Calculated properties

Task: estimate the PBEsol, with the gap widened to HSE06's result for tetragonal MgBeSe$_{2}$ in I$\bar{4}$2d.
Answer: optical dielectric constant ε$_{∞}$ with the gap opened to match HSE06 4.9 and static dielectric constant with the band gap corrected to the HSE06 value 7.6

Q: What does PBEsol, with the gap widened to HSE06's give for RbTlHfSe3 in P21/m?
A: The optical dielectric constant ε$_{∞}$ with the gap opened to match HSE06 is 6.8 and the static dielectric constant with the band gap corrected to the HSE06 value is 19.6.

Q: What does PBEsol, with the gap widened to HSE06's give for monoclinic NaAgCl$_{4}$ in P2$_{1}$/c?
A: The optical dielectric constant ε$_{∞}$ with the gap opened to match HSE06 is 4.4 and the static dielectric constant with the band gap corrected to the HSE06 value is 7.3.

Q: What does PBEsol, with the gap widened to HSE06's give for Ag2CdSiSeS3 in Cm?
A: The optical dielectric constant ε$_{∞}$ with the gap opened to match HSE06 is 6.0 and the static dielectric constant with the band gap corrected to the HSE06 value is 9.4.

Q: What does PBEsol, with the gap widened to HSE06's give for tetragonal ZnBeO$_{2}$ in I$\bar{4}$2d?
A: The optical dielectric constant ε$_{∞}$ with the gap opened to match HSE06 is 3.4 and the static dielectric constant with the band gap corrected to the HSE06 value is 8.6.

Task: estimate the PBEsol, with the gap widened to HSE06's result for tetragonal lithium scandate (LiScO$_{2}$) in I4$_{1}$/amd.
Answer: optical dielectric constant ε$_{∞}$ with the gap opened to match HSE06 3.7 and static dielectric constant with the band gap corrected to the HSE06 value 24.6

Task: estimate the PBEsol, with the gap widened to HSE06's result for chalcopyrite zinc silicon arsenide in I$\bar{4}$2d.
Answer: optical dielectric constant ε$_{∞}$ with the gap opened to match HSE06 10.9 and static dielectric constant with the band gap corrected to the HSE06 value 12.5

Task: estimate the PBEsol, with the gap widened to HSE06's result for trigonal Mg$_{2}$Al$_{2}$Se$_{3}$S$_{2}$ in P$\bar{3}$m1.
Answer: optical dielectric constant ε$_{∞}$ with the gap opened to match HSE06 5.2 and static dielectric constant with the band gap corrected to the HSE06 value 9.7

Task: estimate the PBEsol, with the gap widened to HSE06's result for Sr2PbO4-type cadmium stannate (carriers: electrons).
Answer: optical dielectric constant ε$_{∞}$ with the gap opened to match HSE06 4.6 and static dielectric constant with the band gap corrected to the HSE06 value 14.3

Q: What does PBEsol, with the gap widened to HSE06's give for defect chalcopyrite cadmium indium telluride?
A: The optical dielectric constant ε$_{∞}$ with the gap opened to match HSE06 is 8.1 and the static dielectric constant with the band gap corrected to the HSE06 value is 11.3.

Task: estimate the PBEsol, with the gap widened to HSE06's result for orthorhombic Ga$_{2}$AlN$_{3}$ in Imm2.
Answer: optical dielectric constant ε$_{∞}$ with the gap opened to match HSE06 4.8 and static dielectric constant with the band gap corrected to the HSE06 value 9.1

Q: What does PBEsol, with the gap widened to HSE06's give for rhombohedral CaGeF$_{6}$ in R$\bar{3}$?
A: The optical dielectric constant ε$_{∞}$ with the gap opened to match HSE06 is 1.9 and the static dielectric constant with the band gap corrected to the HSE06 value is 5.3.

Task: estimate the PBEsol, with the gap widened to HSE06's result for cubic HgCd$_{3}$S$_{4}$ in P$\bar{4}$3m.
Answer: optical dielectric constant ε$_{∞}$ with the gap opened to match HSE06 6.0 and static dielectric constant with the band gap corrected to the HSE06 value 11.1

Task: estimate the PBEsol, with the gap widened to HSE06's result for cubic CdSc$_{2}$O$_{4}$ in Fd$\bar{3}$m.
Answer: optical dielectric constant ε$_{∞}$ with the gap opened to match HSE06 4.0 and static dielectric constant with the band gap corrected to the HSE06 value 16.8